Relaxed structures from a DFT study of an O vacancy near the interface of orthorhombic HfO2(100) on amorphous SiO2

They can include metastable forms and reference structures, such as a clean host or a free molecule. Learned potentials proposed many of the starting structures, and made any amorphous part.

A periodic cell (Hf100O347Si74, charge +1, net moment 1 μB), relaxed in HSE06:
521
Lattice="11.312 11.2991 0 -11.2096 11.2991 0 0 0 25.829" pbc="T T T"
O 0.701 1.216 0.044
O -1.6 7.965 0.041
O 2.911 6.086 0.104
O -0.067 10.162 0.101
O 2.955 17.258 0.134
O -0.101 21.544 0.051
O -6.264 7.562 0.151
O 4.971 7.675 0.229
O -3.995 8.862 0.212
O -4.512 12.348 0.195
O 6.788 12.405 0.161
O 0.366 6.755 0.286
O 7.267 8.873 0.269
O -8.816 10.748 0.314
O -1.942 13.207 0.298
O 9.359 13.239 0.26
O 0.416 18.074 0.311
O 2.465 10.922 0.391
O 4.939 15.423 0.37
O -6.305 15.524 0.386
Hf 1.163 4.935 0.836
Hf -7.723 9.067 0.847
Hf 2.439 13.114 0.933
Hf -2.13 15.416 0.939
Hf 1.149 16.248 0.945
Hf -2.162 4.148 0.952
Hf 3.566 9.287 1.047
Hf 0.008 19.873 1.2
Hf 4.581 5.911 1.306
Hf -0.01 8.507 1.258
Hf -4.514 10.626 1.303
Hf 6.774 10.696 1.252
Hf -8.763 12.754 1.318
Hf 5.936 14.086 1.338
Hf -5.307 14.167 1.294
Hf 4.687 17.103 1.299
Hf -3.083 7.387 1.384
Hf -0.799 11.889 1.429
Hf 10.393 11.908 1.428
Hf -3.034 18.675 1.385
O 8.721 10.722 1.762
O -2.563 10.775 1.778
O 4.263 12.923 1.782
O -0.338 3.792 1.862
O -4.713 6.211 1.882
O 1.882 8.476 1.874
O -0.353 15.034 1.853
O -4.666 17.508 1.875
O 1.906 19.807 1.876
O 5.275 10.051 2.38
O 0.963 12.397 2.446
O 7.687 14.649 2.417
O -3.566 14.652 2.392
O 2.046 14.69 2.423
O 0.736 1.089 2.513
O 2.089 3.191 2.469
O -6.065 10.142 2.452
O -1.361 19.207 2.542
O 3.03 5.523 2.551
O -2.417 5.609 2.571
O 4.149 7.824 2.636
O -7.119 7.876 2.57
O -1.469 7.945 2.577
O -2.367 16.894 2.568
O 3.203 16.874 2.617
O -0.306 10.193 2.691
O 6.489 12.321 2.722
O -4.896 12.447 2.711
O -0.252 21.475 2.68
O -3.869 8.754 2.891
O -8.316 11.338 2.868
O 0.752 17.489 2.932
O 0.651 6.313 2.959
O 7.457 8.653 2.977
O 2.996 10.721 3.043
O -5.963 15.376 2.969
O 5.303 15.38 2.968
O -1.565 1.692 3.087
O -1.463 12.95 3.099
Hf 0.208 2.873 3.612
Hf -4.237 5.112 3.634
Hf 2.378 7.318 3.598
Hf 4.614 11.826 3.6
Hf 0.295 14.146 3.603
Hf -4.193 16.425 3.631
Hf 2.453 18.611 3.586
Hf -2.059 9.696 3.712
Hf 9.197 9.662 3.707
Hf -6.543 11.863 3.768
Hf -5.662 8.569 3.937
Hf 3.406 4.087 3.994
Hf -1.031 6.323 4.026
Hf 5.613 8.57 3.954
Hf -10.063 10.893 4
Hf 1.241 10.854 3.98
Hf -3.3 13.134 3.999
Hf 7.933 13.129 4.021
Hf 3.446 15.378 3.996
Hf -0.963 17.589 4.006
O -0.976 4.267 4.525
O -5.472 6.53 4.456
O 5.795 6.523 4.476
O 1.24 8.786 4.504
O -3.263 11.093 4.493
O 8.064 11.082 4.53
O 3.536 13.298 4.46
O -7.614 13.374 4.544
O -0.913 15.544 4.516
O 1.351 20.124 4.486
O 0.498 1.314 5.035
O -6.24 10.317 5.035
O 5.042 10.335 5.006
O 0.546 12.605 5.017
O -3.961 14.866 5.02
O 7.298 14.877 5.045
O -1.678 19.392 5.037
O 2.736 5.83 5.076
O -1.76 8.107 5.051
O 2.782 17.124 5.081
O 1.65 3.565 5.195
O -2.861 5.829 5.201
O -7.353 8.072 5.21
O 3.918 8.079 5.238
O -0.625 10.367 5.246
O 1.708 14.857 5.199
O -2.789 17.121 5.194
O -0.53 21.668 5.242
O -5.066 12.595 5.333
O 6.191 12.612 5.312
O -4.344 8.815 5.639
O -8.753 11.098 5.638
O 0.151 6.544 5.734
O 6.923 8.813 5.66
O 2.445 11.075 5.716
O -2.104 13.338 5.73
O 9.17 13.35 5.745
O -6.55 15.601 5.708
O 4.697 15.573 5.693
O 0.235 17.849 5.697
Hf 4.592 17.638 6.248
Hf 0.112 19.918 6.246
Hf -2.21 4.095 6.283
Hf 4.542 6.351 6.263
Hf 0.056 8.627 6.257
Hf -4.434 10.854 6.297
Hf 6.811 10.868 6.265
Hf -8.923 13.139 6.271
Hf 2.336 13.116 6.262
Hf -2.159 15.385 6.275
Hf 1.336 5.142 6.642
Hf -3.196 7.421 6.586
Hf -7.651 9.653 6.613
Hf 3.62 9.66 6.599
Hf -0.896 11.959 6.6
Hf 10.348 11.956 6.617
Hf 1.393 16.432 6.636
Hf -3.141 18.716 6.583
Hf -5.41 14.2 6.654
Hf 5.865 14.188 6.65
O -4.882 6.231 7.1
O 1.895 8.547 7.127
O -4.825 17.536 7.106
O 1.947 19.849 7.118
O -0.379 3.98 7.161
O -2.626 10.811 7.153
O 8.629 10.809 7.16
O -7.115 13.066 7.204
O 4.147 13.062 7.182
O -0.33 15.282 7.151
O 0.828 1.146 7.577
O -1.413 7.952 7.628
O -5.889 10.218 7.635
O 5.38 10.22 7.629
O 0.87 12.458 7.575
O -1.354 19.247 7.614
O 3.121 5.669 7.659
O -3.628 14.746 7.683
O 7.645 14.744 7.696
O 3.178 16.963 7.652
O -2.531 5.687 7.811
O -7.015 7.961 7.824
O 4.246 7.966 7.838
O -0.277 10.2 7.794
O -2.478 16.98 7.808
O -0.226 21.491 7.795
O 1.971 3.4 7.903
O 6.536 12.473 7.941
O 2.02 14.701 7.899
O -4.727 12.467 7.95
O 0.755 6.253 8.338
O 7.49 8.547 8.315
O -3.78 8.569 8.301
O -8.212 10.799 8.341
O 0.806 17.557 8.322
O -1.527 1.758 8.41
O 3.06 10.797 8.36
O -1.486 13.065 8.399
O -5.989 15.265 8.409
O 5.276 15.264 8.403
Hf 0.177 2.889 8.929
Hf -4.35 5.209 8.888
Hf 2.487 7.414 8.86
Hf -2.073 9.715 8.86
Hf 9.18 9.712 8.858
Hf 4.766 11.949 8.931
Hf -6.498 11.954 8.942
Hf 0.226 14.188 8.921
Hf -4.301 16.514 8.889
Hf 2.537 18.707 8.854
Hf -10.055 10.799 9.135
Hf 1.213 10.794 9.131
Hf -1.1 6.409 9.167
Hf -1.05 17.705 9.16
Hf 3.401 4.034 9.342
Hf -5.594 8.682 9.277
Hf 5.669 8.682 9.274
Hf -3.323 13.229 9.327
Hf 7.939 13.226 9.329
Hf 3.455 15.325 9.329
O 1.194 8.743 9.637
O 1.254 20.045 9.632
O -5.587 6.594 9.667
O 5.664 6.59 9.671
O -0.99 4.342 9.812
O -0.947 15.643 9.802
O -3.027 11.231 9.935
O 8.231 11.228 9.933
O -7.704 13.265 9.976
O 3.561 13.263 9.967
O 0.618 1.235 10.089
O 0.675 12.533 10.075
O 2.714 5.827 10.234
O -1.711 8.15 10.207
O -6.138 10.442 10.228
O 5.14 10.447 10.22
O 2.77 17.121 10.222
O -1.654 19.446 10.205
O -0.604 10.354 10.328
O -0.552 21.652 10.331
O -2.888 5.959 10.367
O -3.946 15.012 10.375
O 7.321 15.011 10.378
O -2.84 17.262 10.368
O -7.398 8.173 10.499
O 3.862 8.182 10.511
O 1.59 3.543 10.603
O -5.063 12.759 10.592
O 6.204 12.762 10.588
O 1.642 14.841 10.587
O -4.297 8.931 10.932
O 6.97 8.931 10.935
O -0.009 6.551 10.998
O -6.585 15.602 11.035
O 4.683 15.599 11.023
O 0.05 17.852 10.984
O -2.159 2.208 11.126
O -9.013 10.826 11.092
O 2.239 10.82 11.093
O -2.113 13.511 11.125
Hf 4.433 6.397 11.421
Hf 0.116 8.647 11.414
Hf 4.49 17.686 11.412
Hf 0.17 19.942 11.408
Hf -2.258 4.266 11.47
Hf -9.056 12.858 11.497
Hf 2.208 12.854 11.484
Hf -2.214 15.57 11.466
Hf -4.567 10.935 11.642
Hf 6.704 10.933 11.636
Hf -1.279 11.718 11.649
Hf 9.996 11.718 11.657
Hf 1.218 5.266 11.842
Hf -3.066 7.541 11.814
Hf 1.276 16.565 11.822
Hf -3.012 18.844 11.819
O -4.905 6.333 12.132
O 6.353 6.353 12.133
Hf -5.332 14.348 12.088
Hf 5.938 14.346 12.079
O 1.805 8.219 12.272
Hf -7.928 9.475 12.276
Hf 3.324 9.483 12.294
O 1.864 19.512 12.259
O -0.453 3.981 12.506
O -0.396 15.289 12.469
O 0.277 1.488 12.596
O -2.84 11.058 12.558
O 8.433 11.052 12.556
O 0.325 12.785 12.571
O 2.996 5.804 12.808
O 3.057 17.088 12.796
O -2.503 5.793 12.948
O -1.398 8.162 12.85
O -0.317 10.294 12.898
O -7.757 12.302 12.936
O 3.51 12.286 12.918
O -1.339 19.462 12.854
O -0.246 21.589 12.901
O -6.103 10.36 13.042
O 5.165 10.353 13.037
O -2.456 17.092 12.954
O -6.658 7.715 13.13
O 4.597 7.725 13.142
O -5.147 12.565 13.096
O 6.123 12.562 13.087
O 1.945 14.565 13.22
O -3.763 15.099 13.185
O 7.509 15.092 13.186
O 1.892 3.275 13.253
Si 0.279 2.871 13.41
Si 0.329 14.175 13.369
Si -5.179 7.198 13.544
Si 6.08 7.214 13.548
O -3.997 8.245 13.511
O 7.269 8.253 13.519
O 4.579 14.703 13.545
O -6.68 14.716 13.565
Si 4.828 11.804 13.74
O 0.855 17.129 13.744
O 0.798 5.838 13.762
Si -6.441 11.809 13.752
Si -0.958 9.259 13.987
Si -0.881 20.553 13.99
Si -3.451 5.136 14.112
O -8.536 9.837 14.148
Si -3.417 16.442 14.114
O 2.712 9.848 14.164
Si 2.276 6.118 14.304
Si 3.208 14.785 14.348
Si 2.333 17.397 14.288
Si 3.161 3.505 14.372
O -4.785 5.986 14.589
O -4.749 17.293 14.586
O 0.313 8.715 14.803
O -0.221 13.988 14.82
O 0.388 19.993 14.796
O -0.252 2.663 14.87
O -2.099 9.579 15.083
O 9.211 9.589 15.107
O 2.936 16.158 15.14
O 2.893 4.885 15.155
O 2.535 7.432 15.178
Si 1.88 8.919 15.171
O 2.613 18.709 15.156
Si 1.958 20.194 15.152
O -2.549 4.957 15.434
O 4.799 11.95 15.365
O -6.467 11.957 15.379
O 2.898 13.618 15.428
O -8.346 13.651 15.471
O -2.537 16.265 15.45
O 0.429 11.59 15.916
O -10.802 11.59 16
Si -0.161 13.066 16.144
Si -0.219 1.755 16.206
Si 4.131 13.095 16.33
O -1.767 7.33 16.399
Si -7.114 13.105 16.359
O -1.706 18.627 16.417
O -6.139 14.402 16.544
O 5.082 14.414 16.492
Si -2.086 8.915 16.575
O 9.544 12.848 16.611
O -1.704 12.877 16.565
Si -1.983 20.219 16.596
Si -1.859 5.747 16.682
O 1.789 9.533 16.688
Si -1.816 17.043 16.688
O 1.89 20.793 16.672
O -0.413 16.302 17
O -0.465 5.01 17.059
Si 0.538 10.472 17.11
Si 0.666 21.734 17.149
O 0.652 13.936 17.233
O 0.561 2.624 17.321
O -0.86 9.658 17.343
O 7.514 14.339 17.293
O -3.509 9.108 17.375
O 7.802 9.13 17.383
O -3.71 14.308 17.36
O -0.743 20.933 17.381
Si 6.052 14.85 17.706
O 3.702 12.662 17.838
Si -5.171 14.812 17.77
O -7.547 12.666 17.866
Si -2.473 13.436 17.861
Si 8.721 13.456 17.856
O -2.674 5.541 18.039
Si -0.202 3.804 18.126
Si -0.107 15.102 18.056
O 6.1 16.429 18.087
O -2.59 16.817 18.071
O -5.125 16.387 18.162
O -10.287 11.225 18.518
O 0.766 11.358 18.454
O -1.564 3.101 18.689
O -3.004 12.181 18.701
O 8.102 12.243 18.709
O -1.432 14.379 18.676
Si -4.224 8.861 18.834
Si -3.963 5.772 18.936
Si 7.136 8.878 18.861
O 5.566 14.03 19.008
Si -3.873 17.058 18.982
O -5.842 8.971 19.102
O -5.647 13.961 19.058
O -3.969 7.336 19.25
O 7.319 7.333 19.234
O 5.539 9.079 19.182
Si -6.963 13.073 19.342
Si 4.265 13.127 19.306
O 0.801 15.621 19.256
O 0.686 4.283 19.361
O 1.514 6.763 19.723
O 1.326 18.198 19.664
O 0.757 9.267 19.799
O -3.556 9.899 19.872
O 7.936 9.86 19.867
Si 0.36 10.812 19.922
Si -2.735 11.274 19.997
Si 8.538 11.347 19.974
Si 0.445 22.233 19.995
O 10.122 11.334 20.071
O -6.55 11.729 20.111
O 4.716 11.827 20.125
O -1.2 10.93 20.191
O 0.589 20.654 20.183
O -3.823 5.003 20.338
O 3.306 13.947 20.344
Si 1.244 16.718 20.316
Si 1.2 5.343 20.435
O -8.177 8.7 20.407
O -7.866 13.864 20.445
O -3.729 16.334 20.413
Si 1.659 8.167 20.51
Si -6.566 8.707 20.547
O 3.191 8.677 20.468
Si 4.793 8.782 20.611
Si 1.608 19.5 20.586
O 2.712 16.4 20.883
O 1.082 11.605 21.112
O -10.113 11.766 21.147
O 2.546 4.88 21.163
O 5.136 15.569 21.232
O -6.129 15.654 21.194
O -6.08 7.342 21.277
O 5.334 7.434 21.327
O -3.163 12.138 21.27
O 8.017 12.065 21.296
Si 3.602 15.173 21.395
Si 3.629 3.77 21.526
O 0.132 5.58 21.631
O -6.111 9.812 21.644
Si 6.656 15.855 21.637
O 0.237 16.763 21.593
O 5.159 9.926 21.703
Si -6.489 11.366 21.689
Si 4.744 11.474 21.708
Si -4.618 15.879 21.678
O 0.992 8.012 21.987
O 1.185 19.141 22.112
O -3.988 14.506 22.231
O 7.35 14.519 22.187
O 3.32 11.671 22.386
Si -3.952 12.914 22.402
Si 7.296 12.934 22.403
O -7.878 11.529 22.455
Si 1.742 11.87 22.546
O -5.436 12.292 22.486
O 5.776 12.413 22.522
Si -9.432 11.881 22.59
O -4.703 5.721 22.765
Si 0.424 6.699 22.771
Si -5.768 6.937 22.812
O -4.678 17.016 22.836
Si 0.516 17.822 22.788
Si 5.538 6.998 22.871
O 3.35 14.933 22.982
O 1.415 13.349 23.126
O -7.589 14.738 23.12
O 1.596 2.016 23.29
O 4.128 6.716 23.589
O 4.179 17.843 23.572
O -0.915 6.812 23.66
O -5.083 8.155 23.667
O 6.247 8.185 23.741
O -10.076 10.834 23.665
O 1.229 10.812 23.672
O -0.829 18.015 23.651
O 1.63 6.343 23.767
O -3.146 12.655 23.787
O 8.134 12.694 23.772
O 1.669 17.337 23.805
Si 2.517 14.099 24.092
Si 2.657 2.798 24.28
Si 2.901 18.079 24.548
Si 2.86 7.008 24.581
O 3.346 13.024 24.94
O 2.736 19.626 24.999
O 2.726 8.532 25.098
Si -1.112 6.438 25.237
Si -5.344 8.625 25.164
Si 5.905 8.687 25.215
Si -10.148 11.052 25.243
Si 7.97 13.248 25.247
Si -1.048 17.723 25.244
O 1.842 3.769 25.277
Si 1.147 11.011 25.253
Si -3.318 13.175 25.274
O -7.812 13.142 25.374
O -0.655 4.793 25.48
O 1.885 14.834 25.465
O -0.565 16.084 25.509
O -6.069 10.021 25.589
O 5.24 10.119 25.585
O -3.811 14.685 25.604
O 7.488 14.74 25.616
O -2.673 5.903 25.796
O 0.617 12.479 25.751
O -2.603 17.179 25.794
O -1.557 19.261 25.823
